DFT results

formula & case & functional & remark & integrated s spin density within the atom's PAW sphere [electrons] & atomic p spin population (PAW sphere) [electrons] \\
\hline
amorphous In-Zn mixed oxide with a molar In-to-Zn ratio of 2:1 & O atom (neighbours In at 2.12 Å (which has 5 O), In at 2.13 Å (3 O), Zn at 2.19 Å (5 O), In at 2.23 Å (6 O); 2.92 Å from the defect) at an O vacancy holding one H (charge 0; as H on metal; the missing O was bonded to 3 In; nearest metals In at 1.7 Å, Zn at 2.4 Å, In at 2.5 Å, Zn at 2.5 Å and Zn at 3.2 Å) & LAK on r2SCAN geometries & a learned potential made the glass; the structure isn't a minimum in HSE06; it may ionize in a larger cell; this form is never the stable one in HSE06 & 0.003 & 0.039 \\